crystal	system	method	separation of the outermost nuclei along the surface normal [Å]	average nearest-neighbor outward relaxation at the defect site [Å]	displacement d_max of the most displaced host atom [Å]
WMoS2Te2	neutral V(S) defect (next to 2 Mo and 1 W) in a sheet, simulation box of 36 atoms	DFT-HSE06	3.399	-0.005	0.073